We ran RPBE//r2SCAN+rVV10 on the etch step *RuO2Cl + *Cl → RuO2Cl2(g) (the Ru is an adatom, and takes Cl from the terrace) on Ru(0001) whose terrace holds 1.0 Cl atoms per nm² (1.01 nm² slab cell) (remark: not checked against measurements; a structure isn't fully relaxed; the initial surface has a lower form) and found that its ΔE_rxn with the product adsorbed in its lowest-energy form found is 0.56 eV.